DFT results

Fe₄CoPt₃ in I4/mmm, no. 139, (1 0 0) face, film 5.6 angstroms in thickness
functional: PBEsol
magnetic moment: 1.85 μB per atom

CoPt₂Cu in P4/mmm, no. 123, (1 1 0) face, film 7.6 angstroms in thickness
functional: PBEsol
magnetic moment: 0.69 μB per atom

CoPd₂Ni in R3m, no. 160, (112̄0) face, film 5.3 angstroms in thickness
functional: LDA
magnetic moment: 0.83 μB per atom

Co₃Cu in P6̄m2, no. 187
functional: PBEsol
magnetic moment: 1.13 μB per atom

FeCo₃Pd₂ in P3m1, no. 156
functional: PBEsol
magnetic moment: 1.39 μB per atom

SmTiGe in I4/mmm, no. 139, (1 0 0) face, film 4.0 angstroms in thickness
functional: r2SCAN
remark: doubtful: the cell isn't fully relaxed
magnetic moment: 2.42 μB per atom

Rb₂CuCl₂Br₂ in Cmce, no. 64, (0 0 1) face, film 7.1 angstroms in thickness
functional: PBEsol
magnetic moment: 0.14 μB per atom

LiVTiSe₄ in Cm, no. 8, (0 1 0) face, film 5.2 angstroms in thickness
functional: LDA
magnetic moment: 0.11 μB per atom